First-principles data

Q: What does r²SCAN, against HSE06's band edges give for interstitial H in LuGeSbO6 in P312?
A: The donor level of interstitial hydrogen below the conduction-band minimum is 0.57 eV, the E$_A$ − E$_V$ is 4.75 eV and the min(E$_T$ − E$_V$, E$_C$ − E$_T$) for the deepest defect level is 0.57 eV.

Task: estimate the r²SCAN, against HSE06's band edges result for an interstitial H atom in IrNa3Cl6 in P-31c.
Answer: donor level of interstitial hydrogen below the conduction-band minimum 2.36 eV, E$_A$ − E$_V$ 1.41 eV and min(E$_T$ − E$_V$, E$_C$ − E$_T$) for the deepest defect level 1.41 eV